formula, space group, functional, remark, E_surf [J/m2]
magnesium metastannate(112̄3) surface, R3c, r²SCAN, may be polar, 2.01
cubic perovskite NbSrO₃(100) surface, Pm3̄m, r²SCAN, -, 1.31